DFT results

Q: What does PBEsol give for LiAgHgSnS3Te (space group P1, No. 1)?
A: The average distance between Li and its 4 nearest neighbours is 2.494 Å.